* ordered AgInSe1.5S0.5 (Pm): PET-OMat-S (machine-learned potential) transverse acoustic velocity vT in polycrystalline form 1.522 km s⁻¹, elastic Debye temperature θD 167.3 K
* Co3 Y2 Zn1 (R-3m): PBEsol transverse acoustic velocity vT in polycrystalline form 2.120 km s⁻¹, elastic Debye temperature θD 287.1 K
* Cd2 Ir3 Mg1 Ru3 Ti3 (Imm2): MACE-MPA-0 (machine-learned potential) transverse acoustic velocity vT in polycrystalline form 2.433 km s⁻¹, elastic Debye temperature θD 326.6 K
* Cd6 Se5 Te1 (Cm): bond-order (force field) transverse acoustic velocity vT in polycrystalline form 1.822 km s⁻¹, elastic Debye temperature θD 199.0 K
* ordered PbHf0.5Ti0.5O3 (Imm2): r2SCAN transverse acoustic velocity vT in polycrystalline form 2.478 km s⁻¹, elastic Debye temperature θD 340.9 K
* Mn1 Ta1 Zr2 (Immm): HSE06 transverse acoustic velocity vT in polycrystalline form 2.617 km s⁻¹, elastic Debye temperature θD 330.6 K
* ordered NaLiZnSe0.5S1.5 (Cm): HSE06 transverse acoustic velocity vT in polycrystalline form 2.695 km s⁻¹, elastic Debye temperature θD 333.8 K
* Ni1 Pd2 Sn1 (P4/mmm): PET-OMAD-S (machine-learned potential) transverse acoustic velocity vT in polycrystalline form 2.446 km s⁻¹, elastic Debye temperature θD 333.5 K
* B1 Pd1 (Cmcm): PBEsol transverse acoustic velocity vT in polycrystalline form 2.709 km s⁻¹, elastic Debye temperature θD 419.8 K
* Ir1 Sc2 Ti3 (R-3m): HSE06 transverse acoustic velocity vT in polycrystalline form 2.677 km s⁻¹, elastic Debye temperature θD 336.3 K
* Cu3 In2 O6 Sc1 (C2/m): LDA transverse acoustic velocity vT in polycrystalline form 2.536 km s⁻¹, elastic Debye temperature θD 363.8 K
* Ag4 Ni1 Pd1 Y6 (C2/m): MACE-MPA-0 (machine-learned potential) transverse acoustic velocity vT in polycrystalline form 2.092 km s⁻¹, elastic Debye temperature θD 244.4 K